We ran DFT-r2SCAN on Ti at the Σ13 (431)[-111] STGB in fcc Cu (one solute per 0.98 nm² of boundary area) (remark: only its sign was checked against measurements) and found that its Rice-Wang ΔW_sep per solute, no solute migration to a better surface site after cleavage (< 0 embrittling) is 0.73 eV and its change in work of separation per unit area (solute left in its as-cleaved position) is 0.12 J/m².
When H segregated at the Σ5 (210)[001] symmetric tilt grain boundary in bcc Mo (one solute per 0.89 nm² of boundary area) is calculated with DFT-PBEsol (remark: only its sign in r2SCAN was checked against measurements), the solute-induced change in the work of separation per solute atom in the Rice-Wang model, lowest-energy site on either fracture surface (negative = embrittling) is -0.59 eV.